* Ge (germanium), N_Ge–V_Ge pair, at the measured lattice, charge -2, spin 1/2, about Cs symmetry, nucleus: Ge with 4 Ge at 2.45 to 2.49 Å, 4.33 Å from the atom with the most spin, mean of 2 alike: DD-PBE0 on HSE06 geometries (remark: probably depends on the cell's size; sensitive to the k-mesh) Voronoi spin population of the atom 0.034 electrons
* 4H-silicon carbide, Mo_Si, 4H polytype, charge 0, spin 1, on the quasi-cubic site of Si, about C3v symmetry, nucleus: Si with 4 C at 1.86 to 1.89 Å, 3.12 Å from the atom with the most spin, mean of 9 alike: DD-PBE0 on HSE06 geometries Voronoi spin population of the atom 0.019 electrons
* monoclinic hafnium oxide, Rh_Hf, charge +1, spin 1, about C1 symmetry, nucleus: Rh with 6 O at 1.84 to 2.14 Å, part of the defect and with the most spin: HSE06 Voronoi spin population of the atom 1.148 electrons, s-projected spin magnetization within the atom's PAW sphere 0.003 electrons, atomic p spin population ρp (PAW sphere) 0.001 electrons, Nd↑ − Nd↓ in the atom's PAW sphere 1.133 electrons, Nf↑ − Nf↓ in the atom's PAW sphere 0.001 electrons
* bixbyite yttrium oxide, Al_Y–Si_Y pair, charge 0, spin 1/2, on the Y site with 6 O at a mean 2.28 Å and the Y site with 6 O at a mean 2.28 Å, about C1 symmetry, nucleus: Al with 5 O at 1.84 to 2.08 Å, part of the defect, 5.55 Å from the atom with the most spin: PBEsol on HSE06 geometries (remark: this charge is never the stable one) Voronoi spin population of the atom 0.002 electrons
* h-BN (space group P63/mmc), B on N's site next to C on N's site, at the measured lattice, charge 0, spin 1/2, about C1 symmetry, nucleus: N with 3 B at 1.47 to 1.48 Å, 2.76 Å from the atom with the most spin: r2SCAN on HSE06 geometries Voronoi spin population of the atom 0.018 electrons
* HfSiO4 (hafnium silicate) (space group I41/amd), Mn_Hf, charge +1, spin 2, about Cs symmetry, nucleus: Si with 4 O at 1.57 to 1.66 Å, 3.52 Å from the atom with the most spin: r2SCAN on HSE06 geometries (remark: the ground state is unsure) Voronoi spin population of the atom -0.016 electrons
* GaAs (gallium arsenide), Ta_i, charge +1, spin 1, about C3v symmetry, nucleus: Ga with 4 As at 2.44 to 2.48 Å, 4.75 Å from the atom with the most spin, mean of 3 alike: r2SCAN on HSE06 geometries Voronoi spin population of the atom 0.006 electrons
* AlN (aluminum nitride), B_Al–Sc_Al pair, charge -1, spin 1/2, about C1 symmetry, nucleus: Sc with 5 N at 2.08 to 2.86 Å, part of the defect and with the most spin: HSE06 Voronoi spin population of the atom 0.343 electrons, s-projected spin magnetization within the atom's PAW sphere 0.009 electrons, atomic p spin population ρp (PAW sphere) 0.015 electrons, Nd↑ − Nd↓ in the atom's PAW sphere 0.271 electrons